Computed values

WS$_{2}$ with 10^19.2 niobium dopant atoms per cubic centimetre, synthesized at 700 °C with the anion share set to 0 by HSE06 defect energies in mass action -> log10 of the holes per cm³ 18.04, supersaturation -0.190 eV
Ba$_{2}$PdAg(210) surface (Fm-3m, #225) by r²SCAN -> surface energy 0.51 J/m²
TlPb2O2Cl3 (C2/m) by DD-r2SCANH with spin-orbit coupling -> calculated band gap 3.43 eV
Th$_{2}$RuPtSb$_{4}$ (P-4m2, #115) by r²SCAN -> calculated band gap 0.00 eV
sodium orthonitrate (Na$_{3}$NO$_{4}$) (R3c, #161) by GGA-PBEsol -> volume 11.3 Å³ per atom
Ca$_{2}$IrB(11-20) surface (P-3m1, #164) by r²SCAN -> work function 3.20 eV
defect chalcopyrite mercury gallium selenide (I-4, #82) by HSE06 -> calculated least direct gap 1.86 eV [measured: smallest direct gap = 1.95 eV (thiogallate, 300 K, optical)]
CsBaGaTe$_{3}$ (Cmcm, #63) by r2SCAN+rVV10 -> net magnetic moment 0.00 μB per atom
Gd2Mg2Ni2Cd (Cmmm) by r²SCAN -> volume 21.1 Å³ per atom
Y5In3 (P63/mcm), no spin by r²SCAN -> formation energy -0.54 eV per atom
Ba3AuN (No. 221) by r2SCAN+rVV10 -> calculated band gap 0.00 eV
NV⁻ in 3C-SiC with back Sn, 1.9% ¹³C and 2.7% ²⁹Si by r2SCAN broken-symmetry total energies -> zero-spin state above the triplet 0.16 eV
Na$_{9}$Li$_{19}$Si$_{7}$O$_{28}$ (P1, #1) by r²SCAN -> density 2.52 g/cm³
ThNiSb(100) surface (F-43m, #216), no spin by r²SCAN -> surface energy 0.96 J/m²
NiCu$_{3}$Al$_{7}$ (Cm, #8) by r²SCAN -> volume 14.9 Å³ per atom
Cl–Si(O)–NH–Si–OH dimer system subjected to +1.2% applied strain by VASP (PBE, half hole) -> Si 2p shift of the right atom 1.29 eV